DFT results

## Na3In2CoO6 (space group No. 12), (010) face, 4.7 Å thick
DFT (LDA) results
remark: doubtful: it includes the strain energy of another functional's geometry
surface energy γ: 1.51 J/m^2

## BaSi (space group No. 63), (100) face, 9.9 Å thick
SCAN results
remark: doubtful: it includes the strain energy of another functional's geometry
surface energy γ: 0.85 J/m^2

## LiC (space group No. 71), (010) face, 21.7 Å thick
PBE+D3(BJ) results
remark: doubtful: it includes the strain energy of another functional's geometry
surface energy γ: 1.11 J/m^2

## cubic CsO4Cl (space group F-43m), (110) surface, 11.4 Å film
PBE+D3 results
remark: doubtful: it includes the strain energy of another functional's geometry
surface energy γ: 0.22 J/m^2